Compound  Space group  System  Functional  Remark  Result
hexagonal cobalt monoselenide (CoSe)  P63/mmc  -  PET-OMat-S (machine-learned potential)  without LO-TO splitting  highest optical phonon frequency at Γ 224 cm⁻¹
Sr2MgReO6  Fm-3m  +4.5% shear strain between [001] and [110]  PET-OMat-S (machine-learned potential)  -  strain energy Es 5.972 meV atom⁻¹; shear stress τ 3.368 GPa
cubic TaSi3Ge4  P-43m  -  SevenNet-0 (machine-learned potential)  -  softest optical mode frequency at q = 0 (negative if unstable) 33.26 cm⁻¹
MnGaAlS4  -  sheet, +1.5% uniaxial strain in its plane, at right angles to a shortest lattice vector  PBEsol  doubtful  workfunction 3.73 eV